| formula | theory | remark | layer 3 addition energy per atom, relative to the equilibrium bulk metal [eV] |
|---|---|---|---|
| Rh on Cu(100) in pseudomorphic registry | DFT (PBEsol) | the same calculation in r2SCAN+rVV10 missed its lab check on wetting | 0.11 |
| pseudomorphic Fe on fcc Co(100) | rev-vdW-DF2 | the same calculation in r2SCAN+rVV10 missed its lab check on wetting; the program warned about an electronic state | 0.08 |
| pseudomorphic Ni on Pd(110) | rev-vdW-DF2 | the same calculation in r2SCAN+rVV10 missed its lab check on wetting; two layers have merged into one denser, buckled layer | -0.16 |
| pseudomorphic Cu on Au(110) | RPBE | the same calculation in r2SCAN+rVV10 missed its lab check on wetting; two layers have merged into one denser, buckled layer | -0.06 |
| Os on Zr(0001) in pseudomorphic registry | rev-vdW-DF2 | the same calculation in r2SCAN+rVV10 missed its lab check on wetting; a layer relaxed to another structure in this method | 0.93 |
| pseudomorphic Re on a WSe₂ monolayer | rev-vdW-DF2 | the same calculation in r2SCAN+rVV10 missed its lab check on wetting | 1.56 |
| Re on Ti(0001) in pseudomorphic registry | rev-vdW-DF2 | the same calculation in r2SCAN+rVV10 missed its lab check on wetting; the slab's magnetism may be an artefact; a layer relaxed to another structure in this method | 0.26 |